{"compound": "baddeleyite-type HfO2", "system": "Ti_Hf-Va_O associate, charge -2, spin 1, on the O site with 4 Hf at a mean 2.20 Å, about C1 symmetry, nucleus: Hf with 7 O at 2.04 to 2.27 Å, 3.37 Å from the atom with the most spin", "method": "r2SCAN on HSE06 geometries", "remark": "hardly checked against measurements for such a metal; the isotropic part lacks core polarization", "isotropic ¹⁷⁷Hf hyperfine coupling a [MHz]": 3.09, "axial ¹⁷⁷Hf hyperfine coupling b (A∥ = a + 2b) [MHz]": -0.18}